{"formula": "bilayer YOCl", "xc": "r²SCAN+rVV10", "remark": "this method failed a lab check: normal stiffness", "normal interface stiffness (Knn) [GPa/nm]": 42.3}
{"formula": "bilayer LuPS4", "xc": "r²SCAN+rVV10", "normal interface stiffness (Knn) [GPa/nm]": 38.4, "ks [GPa/nm]": 14.0, "z_min(upper-layer nuclei) − z_max(lower-layer nuclei) [Å]": 1.72}
{"formula": "bilayer Nb3GeTe6", "xc": "r²SCAN+rVV10", "normal interface stiffness (Knn) [GPa/nm]": 61.7, "ks [GPa/nm]": 16.9, "z_min(upper-layer nuclei) − z_max(lower-layer nuclei) [Å]": 3.31}
{"formula": "bilayer TaCo2Te2", "xc": "r²SCAN+rVV10", "normal interface stiffness (Knn) [GPa/nm]": 54.5, "ks [GPa/nm]": 13.7, "z_min(upper-layer nuclei) − z_max(lower-layer nuclei) [Å]": 3.54}
{"formula": "bilayer CaHBr", "xc": "r²SCAN+rVV10", "remark": "this method failed a lab check: normal stiffness", "normal interface stiffness (Knn) [GPa/nm]": 34.0}
{"formula": "bilayer NiTeSe", "xc": "r²SCAN+rVV10", "normal interface stiffness (Knn) [GPa/nm]": 125, "ks [GPa/nm]": 24.8, "z_min(upper-layer nuclei) − z_max(lower-layer nuclei) [Å]": 2.58}
{"formula": "bilayer AgBiP2Se6", "xc": "r²SCAN+rVV10", "normal interface stiffness (Knn) [GPa/nm]": 40.9, "ks [GPa/nm]": 18.1, "z_min(upper-layer nuclei) − z_max(lower-layer nuclei) [Å]": 3.08}
{"formula": "bilayer LiTa2S4", "xc": "r²SCAN+rVV10", "normal interface stiffness (Knn) [GPa/nm]": 68.5, "ks [GPa/nm]": 20.2, "z_min(upper-layer nuclei) − z_max(lower-layer nuclei) [Å]": 2.95}